Computed values

vdW-DF gives ordered Mg0.5Cd0.25Zn0.25O (11-20) (R3m) (6.2 Å thick film) an E_vac − E_VBM of 5.12 eV.
MACE-MPA-0 (machine-learned potential) predicts that ordered NiGe0.5Si0.5 (Pmc2_1) has a G_Hill of 66.94 GPa and a Young's modulus (Voigt–Reuss–Hill average) of 174.5 GPa.
DFT (PBEsol) gives ZrTa4C5 (100) (C2/m) (9.1 Å thick film) a surface energy γ of 3.90 J m⁻².
PET-OMat-S (machine-learned potential) gives Ag substituting for Au in A15 Zr3Au (Pm-3n) (1 in 8) a ΔE_sub of 1.31 eV.
DFT (PBE) predicts that a substitutional Ga impurity at the Fe site in V6FeNi (Pm-3) (1 of 4 replaced) has a ΔE_sub of 0.17 eV.
DFT (PBE) gives a substitutional As impurity at the S site (site 4 of 4) in ordered W0.25Mo0.75S2 (P-6m2) (1 of 24 replaced) (remark: doubtful: it includes the strain energy of another functional's geometry) a ΔE_sub of 2.09 eV.
PW91 predicts that ordered In0.625Ga0.375N (P-4) (remark: doubtful: the gap is so narrow that the bands may be crossed or inverted) has a calculated energy band gap of 0.08 eV.
DFT (PBE) predicts that ordered In0.2Ga0.4Al0.4Sb (11-20) (R3m) (4.5 Å thick film) has a CBM depth below vacuum of 3.79 eV.
MACE-MPA-0 (machine-learned potential) gives VFe2Co (P4/mmm) a G_Hill of 75.28 GPa, a Young's modulus (Voigt–Reuss–Hill average) of 199.5 GPa, an elastic tensor component C11 of 239.9 GPa, an elastic tensor component C12 of 162.1 GPa, an elastic tensor component C13 of 156.9 GPa and an elastic tensor component C33 of 281.3 GPa.
PW91 gives metallic silver (Ag) (remark: doubtful) a density of electronic states g(E) within roughly 0.4 eV on either side of the Fermi level of 0.267 states/eV per atom.
TPSS predicts that a substitutional Sn impurity at the Al site (site 1 of 3) in Al3NPAs (Imm2) (1 of 15 replaced) (remark: doubtful: it includes the strain energy of another functional's geometry) has a ΔE_sub of 1.86 eV.
DFT (PBE) gives a neutral Bi vacancy defect in La4BiSb (I4mm) (calculated in a cell of 30 atoms) an average displacement of first-nearest-neighbor atoms away from the defect site of -0.004 angstrom and a maximum host-atom displacement of 0.057 angstrom.